Computed values

Compound & Theory & Remark & Result \\
\hline
individual Al adatom on Mo(110) at +3% (tensile) in-plane biaxial strain & transition-state theory on RPBE with r2SCAN+rVV10's prefactor & not checked against measurements & rate per path of hopping in the easiest direction (25 °C) 150000 s⁻¹; rate per path of hopping in the easiest direction (100 °C) 4.6e+06 s⁻¹; rate per path of hopping in the easiest direction (250 °C) 2.3e+08 s⁻¹; rate per path of hopping in the easiest direction (400 °C) 2.1e+09 s⁻¹ \\
a single Re adatom on Ir(111) & transition-state theory on PBEsol with r2SCAN+rVV10's prefactor & the same calculation in r2SCAN+rVV10 missed its lab check on barriers & rate per path of hopping in the easiest direction (25 °C) 1.9 s⁻¹; rate per path of hopping in the easiest direction (100 °C) 600 s⁻¹; rate per path of hopping in the easiest direction (250 °C) 420000 s⁻¹; rate per path of hopping in the easiest direction (400 °C) 1.6e+07 s⁻¹ \\
single Na_ad on Si(111) with all top-layer Si atoms singly H-terminated & transition-state theory on rev-vdW-DF2 with r2SCAN+rVV10's prefactor & the same calculation in r2SCAN+rVV10 missed its lab check on barriers & rate per path of hopping in the easiest direction (25 °C) 7.7e+09 s⁻¹; rate per path of hopping in the easiest direction (100 °C) 2.5e+10 s⁻¹; rate per path of hopping in the easiest direction (250 °C) 9.7e+10 s⁻¹ \\
In monomer on Au(100) & transition-state theory on RPBE with r2SCAN+rVV10's prefactor & the same calculation in r2SCAN+rVV10 missed its lab check on barriers & rate per path of hopping in the easiest direction (25 °C) 5.7e+07 s⁻¹; rate per path of hopping in the easiest direction (100 °C) 4.9e+08 s⁻¹; rate per path of hopping in the easiest direction (250 °C) 5.8e+09 s⁻¹; rate per path of hopping in the easiest direction (400 °C) 2.3e+10 s⁻¹ \\
Au monomer on Fe(100) & transition-state theory on r2SCAN+rVV10 with RPBE's prefactor & this method missed its lab check on barriers & rate per path of hopping in the easiest direction (25 °C) 79 s⁻¹; rate per path of hopping in the easiest direction (100 °C) 9100 s⁻¹; rate per path of hopping in the easiest direction (250 °C) 2.1e+06 s⁻¹; rate per path of hopping in the easiest direction (400 °C) 4.2e+07 s⁻¹ \\
isolated Ti adatom on strained Ta(110) (in-plane ε$_{xx}$ = ε$_{yy}$ = −3%) & transition-state theory on PBEsol with r2SCAN+rVV10's prefactor & not checked against measurements; functionals disagree on its spin & rate per path of hopping in the easiest direction (25 °C) 1.9e+08 s⁻¹; rate per path of hopping in the easiest direction (100 °C) 1.2e+09 s⁻¹; rate per path of hopping in the easiest direction (250 °C) 9.7e+09 s⁻¹; rate per path of hopping in the easiest direction (400 °C) 3.1e+10 s⁻¹ \\
single Sn atom adsorbed on monolayer MoTe$_{2}$ & transition-state theory on HSE06//r2SCAN+rVV10 & the same calculation in r2SCAN+rVV10 missed its lab check on barriers; functionals disagree on its spin; the prefactor is assumed, and may be tenfold off & rate per path of hopping in the easiest direction (25 °C) 1e+11 s⁻¹; rate per path of hopping in the easiest direction (100 °C) 3e+11 s⁻¹ \\
single copper adatom on W(110) whose surface layer is a quarter Zn & transition-state theory on PBEsol & not checked against measurements; the added element's arrangement is assumed; the prefactor is assumed, and may be tenfold off & rate per path of hopping in the easiest direction (25 °C) 22000 s⁻¹; rate per path of hopping in the easiest direction (100 °C) 1.4e+06 s⁻¹; rate per path of hopping in the easiest direction (250 °C) 1.7e+08 s⁻¹; rate per path of hopping in the easiest direction (400 °C) 2.5e+09 s⁻¹ \\
single Pd_ad on TiN(111) + 1 ML O (adlayer at the next N lattice positions) & transition-state theory on r2SCAN+rVV10 & this method missed its lab check on barriers; an idealized termination; only a scale, as the barrier is under 3 kT & rate per path of hopping in the easiest direction (250 °C) 5.5e+10 s⁻¹; rate per path of hopping in the easiest direction (400 °C) 1e+11 s⁻¹ \\
W adatom on bare NiAl(110) & transition-state theory on r2SCAN+rVV10 & this method missed its lab check on barriers & rate per path of hopping in the easiest direction (25 °C) 2.9e-05 s⁻¹; rate per path of hopping in the easiest direction (100 °C) 0.082 s⁻¹; rate per path of hopping in the easiest direction (250 °C) 710 s⁻¹; rate per path of hopping in the easiest direction (400 °C) 110000 s⁻¹ \\
a single Ta adatom on Cu(100) under 1.5% of biaxial compression & transition-state theory on PBEsol with r2SCAN+rVV10's prefactor & not checked against measurements; functionals disagree on its spin & rate per path of hopping in the easiest direction (25 °C) 0.085 s⁻¹; rate per path of hopping in the easiest direction (100 °C) 44 s⁻¹; rate per path of hopping in the easiest direction (250 °C) 54000 s⁻¹; rate per path of hopping in the easiest direction (400 °C) 2.8e+06 s⁻¹ \\
Nb monomer on Rh(111) & transition-state theory on PBEsol & the same calculation in r2SCAN+rVV10 missed its lab check on barriers & rate per path of hopping in the easiest direction (25 °C) 680000 s⁻¹; rate per path of hopping in the easiest direction (100 °C) 1.5e+07 s⁻¹; rate per path of hopping in the easiest direction (250 °C) 4.8e+08 s⁻¹; rate per path of hopping in the easiest direction (400 °C) 3.3e+09 s⁻¹ \\
single Pb atom adsorbed on Ru(0001) with a monolayer of H in the fcc hollow sites & transition-state theory on rev-vdW-DF2 & the same calculation in r2SCAN+rVV10 missed its lab check on barriers; the prefactor is assumed, and may be tenfold off; only a scale, as the barrier is under 3 kT & rate per path of hopping in the easiest direction (25 °C) 1.2e+12 s⁻¹; rate per path of hopping in the easiest direction (100 °C) 2e+12 s⁻¹; rate per path of hopping in the easiest direction (250 °C) 4.2e+12 s⁻¹; rate per path of hopping in the easiest direction (400 °C) 6.7e+12 s⁻¹ \\
lone F adatom on an octahedrally coordinated (1T) HfS$_{2}$ monolayer & transition-state theory on PBEsol with r2SCAN+rVV10's prefactor & the same calculation in r2SCAN+rVV10 missed its lab check on barriers & rate per path of hopping in the easiest direction (25 °C) 0.13 s⁻¹; rate per path of hopping in the easiest direction (100 °C) 68 s⁻¹; rate per path of hopping in the easiest direction (250 °C) 87000 s⁻¹; rate per path of hopping in the easiest direction (400 °C) 4.6e+06 s⁻¹ \\
one adsorbed Au atom on an V(110) substrate & transition-state theory on PBEsol & the same calculation in r2SCAN+rVV10 missed its lab check on barriers & rate per path of hopping in the easiest direction (25 °C) 9e+06 s⁻¹; rate per path of hopping in the easiest direction (100 °C) 9.3e+07 s⁻¹; rate per path of hopping in the easiest direction (250 °C) 1.3e+09 s⁻¹; rate per path of hopping in the easiest direction (400 °C) 5.9e+09 s⁻¹ \\
Bi adatom on bare MgO(100) & transition-state theory on HSE06//r2SCAN+rVV10 & the same calculation in r2SCAN+rVV10 missed its lab check on barriers; assumes that the spin changes freely along the path; the prefactor is assumed, and may be tenfold off; only a scale, as the barrier is under 3 kT & rate per path of hopping in the easiest direction (25 °C) 7e+11 s⁻¹; rate per path of hopping in the easiest direction (100 °C) 1.4e+12 s⁻¹; rate per path of hopping in the easiest direction (250 °C) 3.1e+12 s⁻¹; rate per path of hopping in the easiest direction (400 °C) 5.3e+12 s⁻¹ \\